With r²SCAN with HSE06 band edges, we obtain for Ni on Al's site in zinc-blende AlP [F-43m] (remark: a further charge may be stable; this method missed its lab check) a highest thermodynamically stable charge state of 0.00 e and a lowest stable net charge of -1 e. Calculations on oxidation by aqueous H2O2 of the Ge–H bond in SiGe modeled as a Ge(GeH3)2(SiH3)–H cluster (one-step oxidation pathway at c_etchant = 1 M, model with 3 additional explicit H₂O) with PBE0-D3(BJ)/SMD//B3LYP-D4 (remark: this method missed its lab check; B3LYP-D4 and ωB97M-V disagree, so the saddle may be misplaced; ωB97M-V's barriers for Ge and SiGe are far above those from measured etch rates) yield an activation free energy at 25 °C (largest rise from the reactants or any earlier minimum) of 120.6 kJ/mol and a log10 of the per-bond transition state theory rate in s⁻¹ at 25 °C in 1 M etchant of -8.3. With r2SCAN meta-GGA, we obtain for an O atom (bonded to 1 In, 1 Ga and 1 Zn at 1.83 to 2.22 Å) in amorphous mixed oxide of indium, gallium and zinc in the atomic proportions 3:2:1 (quenched structure 1, no defects) (remark: such values missed their lab check; a learned potential made the glass) a ¹⁷O C_Q of 5.62 MHz and an asymmetry parameter of the nuclear quadrupole interaction of 0.63. Calculations on perovskite-phase CaTiO3 with Zr occupying 2 of the Ti sites in 8 formula units (one special quasirandom structure, stress-free, space group P21, pseudo-cubic axes ordered a ≤ b ≤ c) with PBEsol on r²SCAN+rVV10 geometries (remark: not checked against measurements; functionals give different space groups) yield a site-averaged aa component of the Ca Born effective charge tensor of 2.46 e, an average Born effective charge of Ca along the b axis of 2.43 e, a mean Born effective charge Z*cc of Ca of 2.42 e, a site-averaged aa component of the Zr Born effective charge tensor of 6.39 e, an average Born effective charge of Zr along the b axis of 6.54 e and a mean Born effective charge Z*cc of Zr of 5.81 e. With LAK on r²SCAN geometries, we obtain for hexagonal SiC (4H, P6₃mc) containing 7.6×10²⁰ N atoms/cm³ in place of 1.56% of the C atoms (ordered neutral k-site dopants, 4 Si neighbors, undoped-host lattice (r2SCAN), site sym. 3m, w/o SOC) (remark: the same calculation in HSE06 missed its lab check; another form is close in energy, and other methods may prefer it) a rigid-band optical mass m*_opt along c of the undoped crystal at matched electron density of 0.566 m₀ and an optical effective mass normal to c of the undoped host at the same electron density in the rigid-band approximation of 0.388 m₀. Calculations on a substitutional magnesium impurity at the boron site in boron nitride [F-43m] (net charge -1 per defect, number density 1 x 10^20/cm^3, scattering by free charge carriers excluded) with PBEsol (partly with r²SCAN force constants) + T-matrix and Boltzmann transport (remark: the same calculation in r2SCAN missed its lab check on dopants that give free carriers; the defect's scattering is probably a little low) yield a lattice thermal conductivity (T = 300 K, boundary mean free path Λb = 20 nm) of 56.7 W/(m·K), a lattice thermal conductivity (T = 300 K, boundary mean free path Λb = 100 nm) of 135 W/(m·K) and a lattice thermal conductivity (T = 300 K, boundary mean free path Λb = 1000 nm) of 242 W/(m·K). With r²SCAN+rVV10, we obtain for the reaction C=C + HF → C(F)-CH of one molecule with one C=C bond in hydrogenated amorphous carbon (a-C:H, 36 at.% H, C96H54 cell) (at one 1.32 Å bond picked as typical, with the attacked C bonded to 3 C, and the double bond's other C to 3 C at angles of 116° and 126° to the bond) (remark: barely checked against measurements; the glass is a bond-switching model; probably about 0.2 eV too low, to judge by coupled cluster on molecules) an energy of the transition state with respect to the separated reactants (free molecule and glass) of 1.76 eV and a ΔE‡ relative to the molecule's lowest minimum beside the bond of 2.32 eV. With ωB97M-V/SMD//B3LYP-D4 with no outer waters, we obtain for the conversion of singlet octahedral [SnF3(OH)2(H2O)]⁻ to singlet trigonal bipyramidal [SnF3(OH)2]⁻ in aqueous solution (reaction balanced with liquid water) (remark: not checked against measurements) a Gibbs energy change under standard-state conditions at 25 °C of 14.0 kJ/mol. With rev-vdW-DF2, we obtain for SiHCH3* → SiCH3* + H* on Mo(110) (remark: not checked against measurements) a reaction energy relative to isolated adsorbed species, without coadsorbate interactions of -0.39 eV. With ωB97M-V with measured sublimation enthalpies and rev-vdW-DF2's formation energy of the solid, we obtain for the reaction 1/2 [Cu(iPr-amd)]2(g) + 3 Al(CH3)3(g) + 7/2 H2(g) → CuAl2(s) + Al(iPr-amd)(CH3)2(g) + 7 CH4(g) (iPr-amd: N,N'-diisopropylacetamidinate) (remark: this method missed its lab check) a ΔH_rxn(298 K) of -6.43 eV. Calculations on the gas-phase DEA reaction GeCl3(NH2) + e⁻ → GeCl2(NH2)⁻ + Cl with B2GP-PLYP-D3(BJ)//ωB97X-D3(BJ) (remark: not checked against measurements) yield a 0 K thermochemical threshold energy of 0.77 eV. With HSE06-D3(BJ)//r²SCAN+rVV10, we obtain for the reaction H* + H* → H2(g) (recombinative desorption) at neighbouring atoms of two dimers in one row (Si-H and Si-H) on H-covered Si(001)-2×1, with one As atom just under the site (2.36 nm² cell) (remark: r2SCAN+rVV10 missed its lab check on barriers; its electronic state is in doubt) an activation energy of 1.63 eV and a reverse activation barrier measured from the adsorbed final state of 0.46 eV.